* Co(CO)(NO)_ad on the CoAl(110) facet terminated by both Al and Co and already bearing O adatoms at an areal density of 11.0 nm⁻², periodic surface cell of 0.91 square nanometres: rev-vdW-DF2 (remark: the surface itself rearranges) adsorbate C–O bond length 1.24 Å, adsorbate Co–N bond length 1.62 Å, adsorbate N–O bond length 1.16 Å